We ran LAK on r2SCAN geometries on an O atom (bonded to 4 Zn; 3.83 Å from the defect) at interstitial H (charge +1; as a hydroxyl; nearest metals Zn at 2.4 Å, Ga at 2.4 Å, Zn at 2.5 Å, Zn at 2.7 Å and Ga at 2.9 Å) in amorphous GaZnO_x (Ga/Zn = 1/2) (remark: such values missed their lab check; a learned potential made the glass) and found that its ¹⁷O quadrupolar coupling constant C_Q is 4.04 MHz.